Simulation summary

crystal, space group, case, functional, result
Fe2CoNi, Cmcm, "(001)-oriented surface, 6.2 Å thin film", DFT-PBE, net spin moment 2.05 μ_B/atom
CsCl-type ScAg, -, "substitutional Ti impurity at the Sc site (Ti_Sc), sublattice concentration 1/16", DFT-r2SCAN, substitutional energy 1.19 eV